Ti3HfC2N2 (P4mm, No. 99), vanadium substitutional on titanium (site 1 of 3), 1/12 substitution; r2SCAN meta-GGA; density of states N(E) averaged over approximately E_F ± 0.4 eV 0.277 states/eV per atom; DOS spin polarization near E_F 2.40 %
V5Pt4Ni (P4/mmm), (101) surface, 7.9 Å film; PET-OMat-S (machine-learned potential); specific surface energy 2.45 J/m2